According to hybrid DFT (HSE06), Y on Al's site in α-Al2O3 (R-3c) (neutral) has an yttrium–oxygen distance for the 3 closest oxygen neighbors of 2.05 Å, a k_stretch(Y–O) for the 3 nearest O atoms of 15.3 eV/Å², a distance from Y to each of its 4th through 6th closest O neighbors of 2.28 Å and an Y–O stretching force constant for the 4th to 6th nearest O atoms of 3.8 eV/Å².
At the DFT (r2SCAN) level, Y at the In position (Y_In) in cubic In2O3 (C2-symmetric In site, neutral) shows an yttrium–oxygen distance for the 2 closest oxygen neighbors of 2.20 Å, a k_stretch(Y–O) for the 2 nearest O atoms of 6.0 eV/Å², a distance from Y to each of its 3rd to 4th closest O neighbors of 2.25 Å, an Y–O bond-stretching force constant k (3rd–4th closest O atoms) of 4.7 eV/Å², a distance from Y to each of its 5th through 6th closest O neighbors of 2.30 Å and an Y–O stretching force constant for the 5th to 6th nearest O atoms of 3.4 eV/Å².